Calculations on an Al_Zn center in CaZn (R3̄m, rhombohedral) (1 in 14) with DFT (r2SCAN) yield a substitution energy E_sub of 0.00 eV.